Computed values

Q: What does r2SCAN give for an O atom (bonded to 1 In and 2 Ga; 3.46 Å from the defect) at interstitial H (charge +1; as a hydroxyl; nearest metals Ga at 2.5 Å, Zn at 2.7 Å, In at 2.9 Å, Ga at 3.0 Å and In at 3.0 Å) in amorphous InGaZnO4 with a low mass density of 5.24 g cm⁻³ (remark: not checked against measurements; a learned potential made the glass; without the cell's charged background, about 0.2 eV higher per unit of positive charge; with the core hole its sign may differ)?
A: The initial-state O 1s core-level shift (CLS) from the mean O binding energy in the defect-free film is 0.29 eV and the initial-state O 1s core-level binding energy shift relative to the same atom in the defect-free structure is 0.35 eV.